Pb₃ZnS₂Te₂ in R3m; r²SCAN; average electron effective mass: 0.63 m₀
rhombohedral elemental bismuth; GGA-PBEsol; elastic stiffness constant C33: 43.21 GPa; elastic stiffness constant C44: 10.79 GPa; Voigt-Reuss-Hill Poisson ratio ν_VRH: 0.334; speed of sound (longitudinal, polycrystalline): 2.408 km/s; polycrystalline transverse sound velocity: 1.203 km/s; ΘD (elastic): 123.5 K [lab value: C33 38.2 GPa (single crystal, 295 K), C44 11.2 GPa (trigonal, single crystal, 298 K, adiabatic), Poisson's ratio 0.33 (isotropic), longitudinal speed of sound 2200 m/s (polycrystal), transverse speed of sound 1.1 km/s (293 K, isotropic solid), Debye temperature 120 K (approximate value)]
MgHgCd₂Te₄ in Cm; GGA-PBEsol; theoretical band gap: 0.5 eV
Ga₄N₂AsSb in Pmm2; HSE; theoretical band gap: 0.0 eV